Simulation summary

We ran r2SCAN+rVV10 on Sn-doped polar orthorhombic Hf<sub>0.5</sub>Zr<sub>0.5</sub>O<sub>2</sub> (Pca2₁) with Sn on 6.25% of cation sites ((001) film at 0% biaxial strain, one quasi-random Hf15Zr15Sn2O64 cell, uniform polarization reversal with the polar and spacer layers swapping roles) and found that its mean travel of the anions relative to the cations is 0.560 Å and its effective charge of an anion over its travel is -1.95 e.
We ran r2SCAN+rVV10 on Hf<sub>0.5</sub>Zr<sub>0.5</sub>O<sub>2</sub> (polar orthorhombic, No. 29) doped with Sr and Ta on 3.12% and 6.25% of the cation sites respectively (stress-free, one quasi-random Zr15Hf14Ta2SrO64 cell, uniform polarization reversal with oxygen crossing the cation planes, through Pbcm) and found that its mean travel of the anions relative to the cations is 0.693 Å and its effective charge of an anion over its travel is -2.03 e.
When polar orthorhombic Hf<sub>0.25</sub>Zr<sub>0.75</sub>O<sub>2</sub> (space group 29) with cation-site Al at 6.25% and compensating O vacancies on 1.56% of the O sublattice (stress-free, one quasi-random Zr23Hf7Al2O63 cell, uniform polarization reversal with oxygen crossing the cation planes, through Pbcm) is calculated with r2SCAN+rVV10, the mean travel of the anions relative to the cations is 0.776 Å and the effective charge of an anion over its travel is -2.01 e.
We ran r2SCAN+rVV10 on ZrO<sub>2</sub> (polar orthorhombic, No. 29) doped with Ca and Mo on 6.25% and 6.25% of the cation sites respectively (stress-free, one quasi-random Zr28Ca2Mo2O64 cell, uniform polarization reversal through the tetragonal structure) and found that its mean travel of the anions relative to the cations is 0.557 Å and its effective charge of an anion over its travel is -1.99 e.
When polar orthorhombic (Pca21) Hf0.5Zr0.5O2 with Cr on 18.8% of the cation sites and compensating vacancies on 4.69% of the O sites (stress-free, one quasi-random Hf13Zr13Cr6O61 cell, uniform polarization reversal with oxygen crossing the cation planes, through Pbcm) is calculated with r2SCAN+rVV10 (remark: an electronic state is unsure), the mean travel of the anions relative to the cations is 0.849 Å and the effective charge of an anion over its travel is -2.04 e.
We ran r2SCAN+rVV10 on polar orthorhombic (Pca21) ZrO2 with Nd on 6.25% of the cation sites and compensating vacancies on 1.56% of the O sites ((001) film at +2% biaxial strain, one quasi-random Zr30Nd2O63 cell, uniform polarization reversal through the tetragonal structure) (remark: the tetragonal structure is distorted) and found that its mean travel of the anions relative to the cations is 0.469 Å and its effective charge of an anion over its travel is -1.88 e.
When Ca-Zr co-doped wurtzite GaN with 8.33% Ca and 8.33% Zr on the cation sites ((0001) film at -2% biaxial strain, one quasi-random Ga40Ca4Zr4N48 cell, uniform polarization reversal through the layered hexagonal structure) is calculated with r2SCAN+rVV10, the mean travel of the anions relative to the cations is 1.328 Å and the effective charge of an anion over its travel is -2.92 e.
When wurtzite Zn0.67Mg0.33O with Se on 4.17% of the anion sites (stress-free, one quasi-random Zn32Mg16O46Se2 cell, uniform polarization reversal through the layered hexagonal structure) is calculated with r2SCAN+rVV10, the mean travel of the anions relative to the cations is 1.204 Å and the effective charge of an anion over its travel is -1.99 e.